Simulation summary

A (100) slab of ZnPtZr<sub>4</sub> in #12 (d<sub>slab</sub> = 21.7 Å) was studied in DFT-LDA, where its WF equals 3.4 eV.

Neutral Pt<sub>Bi</sub> in BiPtHf in #107 (supercell size: 27 atoms) was studied in GGA-PBE, where its DOS within ~0.4 eV of E<sub>F</sub> equals 0.434 states/eV per atom.

The (11-20) surface of InGaNAs in P3m1 (3.5 Å film) was studied in GGA-PBE (remark: doubtful: it includes the strain energy of another functional's geometry), where its specific surface energy equals -0.1 J/m2.

A (11-20) slab of ordered InP<sub>0.5</sub>Sb<sub>0.5</sub> in #156 (d<sub>slab</sub> = 17.8 Å) was studied in PET-OMat-S (machine-learned potential), where its specific surface energy equals 0.3 J/m2.

Within GGA-PBEsol, ZnHfO3 in R3c is found to have an elastic tensor component C<sub>33</sub> of 258.9 GPa, an elastic tensor component C<sub>44</sub> of 80.14 GPa, an isotropic Poisson ratio (VRH) of 0.316, a polycrystalline P-wave velocity of 5.891 km/s, a transverse acoustic velocity v<sub>T</sub> in polycrystalline form of 3.056 km/s and a Debye temperature from elastic constants of 452.3 K.

AlCoPt in #107 was studied in GGA-PBEsol, where its DOS within ~0.2 eV of E<sub>F</sub> equals 1.111 states/eV per atom, its avg. Fermi velocity v<sub>F</sub> equals 2.634 10⁵ m/s, its spin polarization near the Fermi level equals -55.27 % and its largest atomic spin magnetic moment equals 0.809 μ_B.

D03 Fe<sub>3</sub>Cr was studied in GGA-PBE (remark: doubtful), where its total magnetic moment per atom equals 1.4 μB per atom.

When Ni (Fm-3m) is measured, the ordered moment is 0.6 μB (fcc, for Ni, 0 K, neutron diffraction). Ni in Fm-3m was studied in r2SCAN+rVV10, where its spin polarization near the Fermi level equals -77.05 % and its largest atomic spin magnetic moment equals 0.803 μ_B.

Within GGA-PBE, neutral V<sub>S</sub> in galena (lead sulphide) in #225 (32-atom supercell, S-rich conditions) (remark: doubtful: it includes the strain energy of another functional's geometry) is found to have an E<sub>form</sub> of 1.8 eV.

Neutral Cl<sub>i</sub> in CaFCl in #129 (+0.75% biaxial (001) strain, 24-atom supercell, elemental reference states) was studied in r²SCAN (remark: doubtful: it includes the strain energy of another functional's geometry), where its E<sub>form</sub> equals 4.5 eV.

Within GGA-PBE, Cd<sub>Au</sub> in Au<sub>3</sub>K<sub>3</sub>Sb<sub>2</sub> in #166 (1 out of 12) (remark: doubtful) is found to have a substitutional energy of 0.7 eV.

Within GGA-PBEsol, neutral V<sub>C</sub> (site 4 of 4) in ordered HfTa<sub>0.5</sub>Nb<sub>0.5</sub>C<sub>2</sub> in #12 (supercell size: 32 atoms) is found to have a DOS within ~0.4 eV of E<sub>F</sub> of 0.294 states/eV per atom.

The (110) surface of double perovskite Cs2AgInF6 in Fm-3m (12.7 Å film) was studied in HSE06@PBE, where its calculated band gap equals 4.1 eV.

A (100) slab of Cu<sub>3</sub>InO<sub>2</sub> in #3 (d<sub>slab</sub> = 4.6 Å) was studied in GGA-PBE, where its specific surface energy equals 0.4 J/m2.

Within r2SCAN+rVV10, WTaS<sub>2</sub>Se<sub>2</sub> in #156 is found to have a DOS within ~0.4 eV of E<sub>F</sub> of 0.347 states/eV per atom.

Within GGA-PBE, 3R-tantalum carbosulfide is found to have a DOS within ~0.2 eV of E<sub>F</sub> of 0.262 states/eV per atom.

Within GGA-PBE, neutral V<sub>N</sub> (site 2 of 8) in ordered Ge<sub>2</sub>Sn<sub>0.5</sub>Si<sub>0.5</sub>N<sub>4</sub> in #1 (supercell size: 28 atoms) is found to have an average outward displacement of the defect's nearest neighbors of -0.067 Å and a maximum atomic displacement in the host lattice of 0.184 Å.

Within WC, a freestanding sheet of ordered ZrSSe<sub>0.5</sub>Te<sub>0.5</sub> in #6 (1L) (remark: doubtful) is found to have a WF of 4.9 eV.

Within GGA-PBEsol, a (11-20) slab of ordered Zr<sub>0.5</sub>Ti<sub>0.5</sub>N in #187 (d<sub>slab</sub> = 6.2 Å) is found to have a WF of 3.0 eV.

Neutral V<sub>S</sub> in a sheet of niobium disulphide (supercell size: 36 atoms) was studied in optB88-vdW, where its WF equals 5.9 eV.

Within RPBE, a (100) slab of MgTe<sub>3</sub> in #113 (d<sub>slab</sub> = 11.7 Å) (remark: doubtful: it includes the strain energy of another functional's geometry) is found to have a specific surface energy of -0.1 J/m2.

Within GGA-PBEsol, neutral V<sub>Bi</sub> (site 2 of 2) in TiBi<sub>2</sub>PbO<sub>6</sub> in #146 (relative to the pure elements, supercell of 30 atoms) is found to have an E<sub>form</sub> of 3.7 eV.

F<sub>O</sub> (2-fold site) in BiSi<sub>2</sub>NbO<sub>8</sub> in #119 (1 out of 24) was studied in GGA-PBE, where its calculated largest energy gap near the Fermi level equals 1.129 eV and its calculated occupied-unoccupied gap equals 0.000 eV.

The (010) surface of Si2N2O in Cmc21 (11.0 Å film) was studied in GGA-PBEsol, where its IP equals 6.6 eV.

A (010) slab of Nb<sub>3</sub>CN<sub>2</sub> in #71 (d<sub>slab</sub> = 6.6 Å) was studied in GGA-PBEsol, where its DOS within ~0.2 eV of E<sub>F</sub> equals 0.610 states/eV per atom.

A (001) slab of SnBaGe<sub>2</sub> in #63 (d<sub>slab</sub> = 7.8 Å) was studied in PET-MAD-S 1.6 (machine-learned potential), where its specific surface energy equals 0.4 J/m2.

K4AgAuBi2 in C2/m was studied in MACE-MPA-0 (machine-learned potential), where its heat of formation equals -0.4 eV atom⁻¹.

Within GGA-PBE, a (010) slab of Al<sub>5</sub>Ni<sub>3</sub>Fe<sub>2</sub> in #12 (d<sub>slab</sub> = 5.9 Å) (remark: doubtful: it includes the strain energy of another functional's geometry) is found to have a specific surface energy of 2.0 J/m2.

When MoSe2 (P63/mmc) is measured, the formation enthalpy is -234.4 kJ/mol, or -0.8098 eV/atom (298 K, fluorine combustion calorimetry). 3R-molybdenum(IV) selenide was studied in DFT-LDA, where its heat of formation equals -0.7 eV atom⁻¹.

Within DFT-LDA, MoCaS<sub>2</sub>Cl in #119 is found to have an atomic volume of 23 Å³ per atom.

Within PBEsol+D3(BJ), Se<sub>Cl</sub> in a sheet of aluminum trichloride (in-plane strain ε<sub>xx</sub> = ε<sub>yy</sub> = +1%, 16.7% Se) is found to have a M<sub>tot</sub> per cell of 1 μ_B and a largest atomic spin magnetic moment of 0.375 μ_B.

Within r²SCAN, a (010) slab of FeHfSi in #62 (d<sub>slab</sub> = 5.9 Å) (remark: doubtful) is found to have a WF of 4.5 eV.